First-principles data

rVV10 predicts that neutral v$_{Te}$ (site 4 of 8) in BiGe$_2$Sb$_3$Te$_8$ (Cm, #8) (supercell size: 42 atoms, reference: pure elements) has a formation energy of 1.64 eV.
MS-PBEl gives a neutral Al vacancy (site 1 of 3) in AgAl6 (I4/mmm) (35-atom cell, Ag-rich) a formation energy of 0.70 eV.
HSE06+D3(BJ) gives neutral S$_{i}$ in ordered PtS$_{0.8}$Se$_{1.2}$ (P-3m1, #164) (supercell size: 45 atoms, reference: pure elements) (remark: doubtful: it includes the strain energy of another functional's geometry) a formation energy of 0.86 eV.
SevenNet-l3i5 (machine-learned potential) predicts that neutral v$_{Sb}$ in Cs$_2$Sb$_2$Ti (Ibam, #72) (supercell size: 30 atoms, reference: pure elements) has a formation energy of 1.62 eV.
HSE06+D3(BJ) predicts that neutral v$_{Mo}$ (next to 5 Se and 1 Te) in Mo$_2$Se$_7$Ta$_2$Te (Pm, #6) (supercell size: 24 atoms, reference: pure elements) (remark: doubtful: it includes the strain energy of another functional's geometry) has a formation energy of 3.73 eV.
PET-OMAD-S (machine-learned potential) predicts that neutral v$_{Al}$ in Al$_3$Ir$_2$RhZr$_3$ (P31m, #157) (supercell size: 27 atoms, reference: pure elements) has a formation energy of 2.59 eV.
DFT-r2SCAN predicts that neutral Ir$_{Ge}$ in CuGeIrS$_4$ (Imma, #74) (supercell size: 28 atoms, reference: pure elements) has a formation energy of 0.13 eV.
DFT (LDA) gives neutral v$_{Ag}$ (6-fold site) in Ag$_7$In$_6$ (R-3m, #166) (silver-rich, 26 atoms/cell) (remark: doubtful: it includes the strain energy of another functional's geometry) a formation energy of 0.92 eV.
PET-OMat-S (machine-learned potential) predicts that neutral Y$_{i}$ in AgRuScY (P4mm, #99) (supercell size: 32 atoms, reference: pure elements) has a formation energy of 4.50 eV.
DFT-PBEsol predicts that a neutral Sc vacancy in ScRuGa (P-62m) (27-atom cell, from the pure elements) has a formation energy of 3.42 eV.
r²SCAN+D3(BJ) gives neutral Mo$_{Hf}$ in HfMoSb$_4$ (Cm, #8) (supercell size: 48 atoms, reference: pure elements) a formation energy of 1.72 eV.
DFT-PBEsol predicts that neutral v$_{Pd}$ (next to 8 Pd and 6 Sn) in Mn$_2$Pd$_7$Sn$_3$ (I4/mmm, #139) (supercell size: 24 atoms, reference: pure elements) (remark: doubtful: it relaxed to a cell whose proportions differ from the given one's by over 8%) has a formation energy of 1.05 eV.